Within DFT-PBEsol, AgCu2Pt (R3m, #160) is found to have a formation energy from the elements of -0.01 eV/atom.
Within DFT-PBEsol, As2Nb (C2/m, #12) (started as C2) (remark: doubtful: it includes the strain energy of another functional's geometry) is found to have a formation energy from the elements of -0.54 eV/atom.
Within LAK, a two-dimensional crystal of MoS4W (remark: doubtful: it includes the strain energy of another functional's geometry) is found to have a formation energy from the elements of -0.88 eV/atom.
Within DFT-PBEsol, AlCoTi2 (P4/mmm, #123) (remark: doubtful: it includes the strain energy of another functional's geometry) is found to have a formation energy from the elements of -0.36 eV/atom.
KLaO6Ti2 (Amm2, #38) was studied in MACE-MPA-0 (machine-learned potential), where its formation energy from the elements equals -3.20 eV/atom.
PbBiSbTe4 (I-4m2) was studied in DFT (LDA), where its formation energy from the elements equals -0.07 eV/atom.
AlBNP (P-6m2, #187) was studied in PBE+D3(BJ), where its formation energy from the elements equals -0.42 eV/atom.
Within rSCAN, ScGa2In3N6 (C2/m) (remark: doubtful: it includes the strain energy of another functional's geometry) is found to have a formation energy from the elements of -0.33 eV/atom.